DFT results

[LDA (VWN)] Pt₄Cu₃Al [I4/mmm, No. 139]: density of states within about 0.2 eV of the Fermi level = 0.391 states/eV per atom
[PBEsol] La₄CuAg₂Ga [R3̄m, No. 166]: density of states within about 0.2 eV of the Fermi level = 1.026 states/eV per atom
[PBEsol] Au4AgIn [Cmmm]: density of states within about 0.2 eV of the Fermi level = 0.282 states/eV per atom
[PBEsol] Mn2PdNi6 [C2/m]: density of states within about 0.2 eV of the Fermi level = 1.447 states/eV per atom, spin polarisation near the Fermi level = -10.33 %, largest spin moment on one atom = 3.172 μB
[OFR2] LaGa₆Al [P4/mmm, No. 123], +3% uniaxial strain along [110]: density of states within about 0.2 eV of the Fermi level = 0.371 states/eV per atom
[TM] Ta₆FeP₂ [P6̄2m, No. 189]: density of states within about 0.2 eV of the Fermi level = 0.700 states/eV per atom
[r2SCAN+D3(BJ)] CuNbS₃ [P2₁/m, No. 11]: density of states within about 0.2 eV of the Fermi level = 0.134 states/eV per atom
[BEEF-vdW] V₅Te₄ [I4/m, No. 87], at 3 GPa (remark: doubtful): density of states within about 0.2 eV of the Fermi level = 0.927 states/eV per atom, spin polarisation near the Fermi level = 25.57 %, largest spin moment on one atom = 1.062 μB